First-principles data

Crystal  Space group  System  Functional  Ionization potential [eV]
Cu2Mg7O9(023)  P-1  top layer Cu2Mg7O9, then Cu2Mg7O9, from the bulk band edges  r2SCAN  4.10